a free-standing (-111) film of 6 cation layers cut from monoclinic (P21/c) Hf0.5Zr0.5O2, Hf and Zr in alternate planes, bare, doped with 1 Ti for Hf per 44 Å² cell, dopants in the outermost cation layer / r2SCAN+rVV10 (remark: not checked against measurements) / solution energy (taking up rutile TiO2 and giving off monoclinic HfO2) 0.072 eV per Ti / change on doping in the vacuum-level step (face near the dopants minus far face) 0.18 eV
Pca2_1 ZrO₂ (001) slab in vacuum (6 cation layers), polar axis c, 1×2 cell, with 2 × (OH⁻ added on the positive face and H⁺ added on the negative face), doped with 1 Ti for Zr per 53 Å² cell, dopants in the middle layers / LDA on r2SCAN+rVV10 geometries (remark: not checked against measurements) / solution energy (taking up rutile TiO2 and giving off monoclinic ZrO2) 0.306 eV per Ti